Calculations on chalcopyrite zinc silicon diarsenide in I-42d with r2SCAN yield a density ρ of 4.71 g/cm^3, an E_hull (compound itself excluded from the hull) of -106 meV atom⁻¹ and an E_coh of 3.25 eV per atom. In experiments on it, the density is 4.69 g/cm³ (298 K, pycnometry).

With r2SCAN, we obtain for Ti3Mo3B4 in Amm2 a density ρ of 6.94 g/cm^3, an E_hull (compound itself excluded from the hull) of 8 meV atom⁻¹, an E_coh of 6.29 eV per atom and a total density of states (TDOS) at E_F of 0.27 per eV per atom.

Calculations on Ca2Ni5Cu12 in R-3m with r2SCAN yield a density ρ of 7.59 g/cm^3, an E_hull (compound itself excluded from the hull) of 14 meV atom⁻¹, an E_coh of 3.96 eV per atom and a total density of states (TDOS) at E_F of 0.43 per eV per atom.

With r2SCAN, we obtain for GdGaSn2 in Cmcm a density ρ of 7.56 g/cm^3, an E_hull (compound itself excluded from the hull) of 118 meV atom⁻¹, an E_coh of 3.74 eV per atom and a total density of states (TDOS) at E_F of 0.45 per eV per atom.